First-principles data

Compound; Case; Theory; Remark; Result
gaseous AlMe2(CF3); name: dimethyl(trifluoromethyl)aluminium; B2GP-PLYP-D3(BJ)//ωB97X-D3(BJ); an electronic state is unsure; vertical ionization energy 10.62 eV
gaseous OAc; name: the neutral radical of the acetato ligand; CCSD(T)//ωB97X-D3(BJ); not checked against measurements; "vertical ionization energy 11.35 eV; adiabatic ionization energy (the cation is rearranged) 7.65 eV; vertical electron affinity 2.57 eV; anion vertical detachment energy 3.71 eV"
gaseous BCl(NH2); name: amidochloroboron; CCSD(T)//ωB97X-D3(BJ); not checked against measurements; "vertical ionization energy 8.35 eV; adiabatic ionization energy 6.86 eV; vertical electron affinity 0.35 eV; adiabatic electron affinity 0.73 eV; anion vertical detachment energy 1.31 eV"
gaseous CH2ClCH2Cl; name: 1,2-dichloroethane; PBE0-D3(BJ)//ωB97X-D3(BJ); -; "vertical ionization energy 10.78 eV; adiabatic ionization energy 10.36 eV"
gaseous RuH(PF3)3; name: hydridotris(trifluorophosphine)ruthenium; PBE0-D3(BJ)//ωB97X-D3(BJ); not checked against measurements; "vertical ionization energy 8.21 eV; adiabatic ionization energy 7.24 eV; vertical electron affinity 2.05 eV; adiabatic electron affinity 2.84 eV; anion vertical detachment energy 3.69 eV"
gaseous Mo(NH2); name: amidomolybdenum; ωB97M-V//ωB97X-D3(BJ); "not checked against measurements; a structure keeps a stray imaginary mode"; "vertical ionization energy 6.81 eV; adiabatic ionization energy 6.75 eV; vertical electron affinity 0.57 eV; adiabatic electron affinity 0.61 eV"
gaseous Si5H12; name: neopentasilane; ωB97M-V//ωB97X-D3(BJ); -; "vertical ionization energy 9.72 eV; adiabatic ionization energy 8.80 eV"
gaseous IrO2Br; name: bromodioxoiridium; CCSD(T)//ωB97X-D3(BJ); not checked against measurements; "vertical ionization energy 10.20 eV; adiabatic ionization energy 10.14 eV; vertical electron affinity 1.93 eV; adiabatic electron affinity 2.48 eV; anion vertical detachment energy 2.93 eV"
gaseous AlCl2(NCO); name: dichloro(isocyanato)aluminium; B2GP-PLYP-D3(BJ)//ωB97X-D3(BJ); not checked against measurements; "vertical ionization energy 11.57 eV; adiabatic ionization energy 11.11 eV; adiabatic electron affinity 1.37 eV; anion vertical detachment energy 2.69 eV"
gaseous TeH(OMe); name: hydrido(methoxo)tellurium; B2GP-PLYP-D3(BJ)//ωB97X-D3(BJ); not checked against measurements; "vertical ionization energy 8.57 eV; adiabatic ionization energy 8.24 eV; adiabatic electron affinity 0.70 eV; anion vertical detachment energy 1.56 eV"
gaseous WCl3Br2; name: dibromotrichlorotungsten; PBE0-D3(BJ)//ωB97X-D3(BJ); not checked against measurements; "vertical ionization energy 8.48 eV; adiabatic ionization energy 8.36 eV; vertical electron affinity 3.07 eV; adiabatic electron affinity 3.41 eV; anion vertical detachment energy 3.56 eV"
gaseous BCl2(dmae); name: dichloro(2-dimethylaminoethoxy)borane; PBE0-D3(BJ)//ωB97X-D3(BJ); not checked against measurements; "vertical ionization energy 9.44 eV; adiabatic ionization energy 8.99 eV"
gaseous Ga(allyl)3; name: tris(allyl)gallium; r2SCAN-D4//ωB97X-D3(BJ); not checked against measurements; "vertical ionization energy 7.63 eV; adiabatic ionization energy 7.17 eV; adiabatic electron affinity 0.72 eV; anion vertical detachment energy 1.51 eV"
gaseous POI2; name: diiodooxophosphorus; PBE0-D3(BJ)//ωB97X-D3(BJ); not checked against measurements; "vertical ionization energy 9.00 eV; adiabatic ionization energy 8.28 eV; vertical electron affinity 2.88 eV; adiabatic electron affinity 3.65 eV; anion vertical detachment energy 3.93 eV"
gaseous FeI2; name: iron diiodide; r2SCAN-D4//ωB97X-D3(BJ); not checked against measurements; "vertical ionization energy 8.64 eV; adiabatic electron affinity 2.35 eV"
gaseous InPhCl2; name: dichloro(phenyl)indium; r2SCAN-D4//ωB97X-D3(BJ); not checked against measurements; "vertical ionization energy 9.44 eV; adiabatic ionization energy 9.23 eV; vertical electron affinity 0.63 eV; adiabatic electron affinity 1.84 eV; anion vertical detachment energy 2.76 eV"
gaseous WO2H(OiPr); name: hydrido(isopropoxo)dioxotungsten; PBE0-D3(BJ)//ωB97X-D3(BJ); not checked against measurements; "vertical ionization energy 10.73 eV; adiabatic ionization energy 10.31 eV; vertical electron affinity 0.43 eV; adiabatic electron affinity 1.11 eV; anion vertical detachment energy 2.12 eV"
gaseous ZnHMe; name: hydrido(methyl)zinc; B2GP-PLYP-D3(BJ)//ωB97X-D3(BJ); not checked against measurements; "vertical ionization energy 9.97 eV; adiabatic ionization energy 9.44 eV"
gaseous FeBr(CO)4; name: bromotetracarbonyliron; PBE0-D3(BJ)//ωB97X-D3(BJ); not checked against measurements; vertical ionization energy 8.36 eV
gaseous BMeCl2; name: dichloro(methyl)borane; ωB97M-V//ωB97X-D3(BJ); -; "vertical ionization energy 11.50 eV; adiabatic ionization energy 10.89 eV"
gaseous Rh(acac)(C4H6); name: (acetylacetonato)(butadiene)rhodium; r2SCAN-D4//ωB97X-D3(BJ); not checked against measurements; "vertical ionization energy 7.26 eV; adiabatic ionization energy 7.08 eV; adiabatic electron affinity 0.30 eV; anion vertical detachment energy 1.07 eV"
gaseous SbOF3; name: trifluorooxoantimony; B2GP-PLYP-D3(BJ)//ωB97X-D3(BJ); not checked against measurements; "vertical ionization energy 12.27 eV; adiabatic ionization energy 11.63 eV; vertical electron affinity 1.70 eV; adiabatic electron affinity 2.80 eV; anion vertical detachment energy 4.27 eV"
gaseous BMe2(NHtBu); name: (tert-butylamino)dimethylborane; ωB97M-V//ωB97X-D3(BJ); -; vertical ionization energy 9.28 eV
gaseous Se(vinyl)2; name: divinylselenium; r2SCAN-D4//ωB97X-D3(BJ); not checked against measurements; "vertical ionization energy 7.97 eV; adiabatic ionization energy 7.68 eV"
gaseous InMe(CF3); name: methyl(trifluoromethyl)indium; r2SCAN-D4//ωB97X-D3(BJ); not checked against measurements; "vertical ionization energy 7.81 eV; adiabatic ionization energy 6.80 eV; vertical electron affinity 1.40 eV; adiabatic electron affinity 1.96 eV; anion vertical detachment energy 2.23 eV"
gaseous NbO2(OH); name: hydroxodioxoniobium; PBE0-D3(BJ)//ωB97X-D3(BJ); not checked against measurements; "vertical ionization energy 10.42 eV; adiabatic ionization energy 9.99 eV; vertical electron affinity 1.84 eV; adiabatic electron affinity 1.99 eV; anion vertical detachment energy 2.14 eV"
gaseous ZnEt2(OH2); name: aquadiethylzinc; r2SCAN-D4//ωB97X-D3(BJ); not checked against measurements; "vertical ionization energy 7.86 eV; adiabatic ionization energy 7.23 eV"
gaseous BH(NH3); name: amminehydridoboron; PBE0-D3(BJ)//ωB97X-D3(BJ); "not checked against measurements; a ground state's spin is unsure"; "vertical ionization energy 6.38 eV; adiabatic ionization energy 6.00 eV"
gaseous GeH2(NH2)2; name: diaminogermane; PBE0-D3(BJ)//ωB97X-D3(BJ); not checked against measurements; "vertical ionization energy 9.32 eV; adiabatic ionization energy 8.46 eV"
gaseous GeCl2(PH3); name: dichloro(phosphine)germanium; PBE0-D3(BJ)//ωB97X-D3(BJ); not checked against measurements; "vertical ionization energy 9.09 eV; adiabatic ionization energy 8.51 eV; adiabatic electron affinity (the anion is in loosely held pieces) 1.21 eV; anion vertical detachment energy (the anion is in loosely held pieces) 1.84 eV"
gaseous GeH2(NMe2); name: (dimethylamido)dihydridogermanium; B2GP-PLYP-D3(BJ)//ωB97X-D3(BJ); not checked against measurements; "vertical ionization energy 7.11 eV; adiabatic ionization energy 6.36 eV; vertical electron affinity 0.68 eV; adiabatic electron affinity 1.44 eV; anion vertical detachment energy 2.31 eV"
gaseous SiH(NHtBu)2; name: bis(tert-butylamido)hydridosilicon; PBE0-D3(BJ)//ωB97X-D3(BJ); not checked against measurements; "vertical ionization energy 6.62 eV; adiabatic ionization energy 5.25 eV; vertical electron affinity 0.12 eV; adiabatic electron affinity 0.89 eV; anion vertical detachment energy 1.52 eV"